At the PW91 level, LiSbCr4O8 [Imm2] shows an electron band mass of 0.83 mₑ.
At the PBEsol level, an ultrathin sheet of WSTe shows an electron band mass of 0.60 mₑ.
According to r²SCAN+D3(BJ), BrF3 (bromine(III) fluoride) [Cmc21, orthorhombic] (+1% uniaxial strain along [001]) has an electron band mass of 1.50 mₑ.
At the PBEsol level, HfGe2SiO8 [P3, trigonal] (+2.4% biaxial strain in the (0001) plane) shows an electron band mass of 0.86 mₑ.
At the PBE level, CsBi [P21/c, monoclinic] (+6.75% shear strain between [001] and [010]) shows an electron band mass of 0.54 mₑ.
At the r2SCAN level, NaPO3 [R3m] shows an electron band mass of 0.58 mₑ.
According to r2SCAN, MgCd3S2Se2 [Amm2, orthorhombic] (+2.4% biaxial strain in the (010) plane, other dimensions held) has an electron band mass of 0.15 mₑ.
According to PBE, Pb2ZrHfO6 [P4/mmm, tetragonal] (remark: doubtful) has an electron band mass of 0.28 mₑ.